Calculated properties

Formula	Symmetry	System	Functional	Remark	Result
ordered Al2Se0.5S2.5	#1	-	PBE0	-	theoretical VBM–CBM gap 4.71 eV
Pb4HgSSe4	#160	-	DFT-HSE06	without LO-TO splitting	top zone-centre optical mode 222 cm⁻¹
NaAg3HfS4	P-43m	-	DD-RSH-CAM	-	theoretical VBM–CBM gap 3.26 eV
Si7C	#115	(110) biaxial strain, ε = -1.6%	PET-OMAD-S (machine-learned potential)	-	E(ε) − E(0) 4.691 meV/atom; mean in-plane normal stress in the tension-positive convention -2.820 GPa